DFT results

Within r2SCAN, Au on Si's site next to Bi on Si's site in diamond cubic Si in Fd-3m (in its lowest form at each charge) is found to have a relaxation volume ΔV$_{rel}$ of the -1 charge state, Fermi energy at the valence band edge of 18.9 Å3, a relaxation volume ΔV$_{rel}$ of the -1 charge state, Fermi energy at the conduction band edge of 21.8 Å3, a lower bound over defect orientations of the formation energy change per unit tensile biaxial strain in the (001) plane, charge -1, Fermi level at VBM of -182 meV/%, a maximum dE_f/dε over defect orientations for biaxial tensile strain in the (001) plane, q = -1, E$_{F}$ at the VBM of -126 meV/%, a strain sensitivity of the defect formation energy under [110] uniaxial tensile stress, signed minimum over orientations (q = -1, Fermi level at VBM) of -114 meV/% and a formation energy change per unit tensile strain under [110] uniaxial stress, highest value over orientations, q = -1, E$_{F}$ at the valence band maximum of -36 meV/%.

A Zn atom (with a share of the trapped electrons; neighbours O at 2.03, 2.06 and 2.07 Å; nearest metal Ga at 2.56 Å; 1.42 Å from the defect) at an O vacancy (charge 0; the missing O was bonded to 1 Ga and 3 Zn; nearest metals Zn at 1.4 Å, Ga at 1.6 Å, Zn at 2.4 Å, Zn at 2.6 Å and Zn at 3.3 Å) in a-InGaZnO (In:Ga:Zn = 1:3:6) was studied in r2SCAN (remark: a learned potential made the glass; includes a lasting rearrangement of the glass), where its change in s-orbital occupation in the atomic sphere relative to the same atom in the defect-free structure equals 0.06.